DFT results

trigonal Pb(OH)2 in P-3m1 by r2SCAN+rVV10 → density 6.38 g/cm³, energy above competing phases 81 meV/atom; vs observed: Pb(OH)2 (phase not stated): density = 5.69 g/cm³
tetragonal CsLiIr4Ge4 in P4/mmm by PBE → density 9.25 g/cm³, energy above competing phases -11 meV/atom, cohesive energy 5.00 eV/atom, states at Fermi level 0.16 per eV per atom